Crystal & System & Method & Remark & Result \\
\hline
gas-phase reaction InMe2F → InMe2 + F & - & PBE0-D3(BJ) & not checked against measurements & BDE_298 493.1 kJ/mol; reaction entropy at 298 K and 1 bar 134 J/(mol K) \\
gas-phase reaction GeH3(OtBu) → GeH2(OtBu) + H & - & r²SCAN-D4//PBE0-D3(BJ) & - & BDE_298 330.9 kJ/mol \\
the gas-phase reaction Se(NH2)2 → Se(NH2) + NH2 & - & r²SCAN-D4//PBE0-D3(BJ) & not checked against measurements & BDE_298 216.9 kJ/mol \\
gas-phase reaction CuCp(PF3) → CuCp + PF3 & - & ωB97M-V//PBE0-D3(BJ) & this method missed its lab check; unsure, as CCSD(T) disagrees & BDE_298 168.6 kJ/mol; Gibbs free energy of reaction at 298 K and 1 bar 117 kJ/mol; Gibbs free energy of reaction at 500 K and 1 bar 79 kJ/mol; Gibbs free energy of reaction at 700 K and 1 bar 42 kJ/mol \\
gas-phase reaction S(NMe2) → S + NMe2 & - & ωB97M-V//PBE0-D3(BJ) & not checked against measurements & BDE_298 321.0 kJ/mol; Gibbs free energy of reaction at 298 K and 1 bar 281 kJ/mol; Gibbs free energy of reaction at 500 K and 1 bar 254 kJ/mol; Gibbs free energy of reaction at 700 K and 1 bar 226 kJ/mol \\
gas-phase reaction W(CO)5(CNMe) → W(CO)5 + CNMe & CNMe: methyl isocyanide & r²SCAN-D4//PBE0-D3(BJ) & this method missed its lab check & BDE_298 214.8 kJ/mol \\
gas-phase reaction AlCl3(AsH3) → AlCl3 + AsH3 & - & ωB97M-V//PBE0-D3(BJ) & this method missed its lab check & BDE_298 58.7 kJ/mol; Gibbs free energy of reaction at 298 K and 1 bar 18 kJ/mol; Gibbs free energy of reaction at 500 K and 1 bar -12 kJ/mol; Gibbs free energy of reaction at 700 K and 1 bar -41 kJ/mol \\
the gas-phase reaction BMe3(C2H4) → BMe3 + C2H4 & - & ωB97M-V//PBE0-D3(BJ) & this method missed its lab check; a ligand is only loosely held & BDE_298 4.3 kJ/mol; Gibbs free energy of reaction at 298 K and 1 bar -26 kJ/mol; Gibbs free energy of reaction at 500 K and 1 bar -51 kJ/mol; Gibbs free energy of reaction at 700 K and 1 bar -75 kJ/mol \\
gas-phase reaction Si(NMe2)4 → Si(NMe2)3 + NMe2 & - & ωB97M-V//PBE0-D3(BJ) & not checked against measurements & BDE_298 422.7 kJ/mol; Gibbs free energy of reaction at 298 K and 1 bar 355 kJ/mol; Gibbs free energy of reaction at 500 K and 1 bar 309 kJ/mol; Gibbs free energy of reaction at 700 K and 1 bar 265 kJ/mol \\
gas-phase reaction In(mmp) → In + mmp & mmp: 1-methoxy-2-methyl-2-propoxo & PBE0-D3(BJ) & not checked against measurements; spin-orbit coupling is treated only roughly & BDE_298 346.5 kJ/mol; reaction entropy at 298 K and 1 bar 130 J/(mol K) \\
the gas-phase reaction BMe2(nPr) → BMe2 + nPr & - & ωB97M(2)//PBE0-D3(BJ) & not checked against measurements & BDE_298 425.4 kJ/mol \\
gas-phase reaction TaF3(OH)2 → TaF2(OH)2 + F & - & ωB97M-V//PBE0-D3(BJ) & - & BDE_298 582.9 kJ/mol; Gibbs free energy of reaction at 298 K and 1 bar 541 kJ/mol; Gibbs free energy of reaction at 500 K and 1 bar 512 kJ/mol; Gibbs free energy of reaction at 700 K and 1 bar 482 kJ/mol \\
the gas-phase reaction Ta(NMe2)3 → Ta(NMe2)2 + NMe2 & - & ωB97M-V//PBE0-D3(BJ) & not checked against measurements & BDE_298 354.6 kJ/mol; Gibbs free energy of reaction at 298 K and 1 bar 299 kJ/mol; Gibbs free energy of reaction at 500 K and 1 bar 260 kJ/mol; Gibbs free energy of reaction at 700 K and 1 bar 221 kJ/mol \\
gas-phase reaction InBr3(NH3) → InBr3 + NH3 & - & PBE0-D3(BJ) & this method missed its lab check & BDE_298 110.7 kJ/mol; reaction entropy at 298 K and 1 bar 132 J/(mol K) \\
gas-phase reaction PHCl2 → PCl2 + H & - & CCSD(T)//PBE0-D3(BJ) & - & BDE_298 303.1 kJ/mol \\
gas-phase reaction SiH3(nPr) → SiH3 + nPr & - & ωB97M(2)//PBE0-D3(BJ) & - & BDE_298 361.8 kJ/mol \\